Computed values

crystal & space group & functional & result \\
\hline
orthorhombic Cs$_2$HfLi$_2$Te$_4$ & C222, orthorhombic & r2SCAN with spin-orbit coupling & r2SCAN spin splitting at the valence band maximum 2 meV; Rashba spin-orbit coupling strength at the top of the valence band in r2SCAN 0.11 eV Å; single-axis spin fraction at the valence band edge in r²SCAN 84 %; r²SCAN-calculated overall uniaxial share of spin polarisation at the valence band edge 83 %; CB-edge spin splitting Δ$_c$ from r2SCAN 3 meV \\
double perovskite Cs2AgAsCl6 & Fm-3m & r2SCAN with spin-orbit coupling & r2SCAN spin splitting at the valence band maximum 0.000 meV; Rashba spin-orbit coupling strength at the top of the valence band in r2SCAN 0.00 eV Å; CB-edge spin splitting Δ$_c$ from r2SCAN 0.000 meV; CBM Rashba splitting parameter calculated with r²SCAN 0.00 eV Å; r2SCAN VBM valley splitting 0.000 meV \\